BaLa2ZnTeSe4 [I4/mcm] was studied in r²SCAN+rVV10, where its magnetic moment per atom equals 0.0 μB per atom.

Within r²SCAN+rVV10, Mg₂CdBe₂Te₅ [C2, #5] is found to have a magnetic moment per atom of 0.0 μB per atom.

Li3Ag2AuGa6O12 [P-31m] was studied in r2SCAN, where its magnetic moment per atom equals 0.0 μB per atom.

SrCa3Mn8O16 [P21/m] was studied in r²SCAN+U, where its magnetic moment per atom equals 0.0 μB per atom.

Within r2SCAN, IrSn₂ [Fm3̄m, #225] is found to have a magnetic moment per atom of 0.0 μB per atom.

Within r²SCAN+rVV10, cinnabar-type HgTe is found to have a magnetic moment per atom of 0.0 μB per atom.

Within r2SCAN, LaZnAsO [Cmcm] is found to have a magnetic moment per atom of 0.0 μB per atom.

Within r2SCAN, FeTi6N4 [Cmcm] is found to have a magnetic moment per atom of 0.0 μB per atom.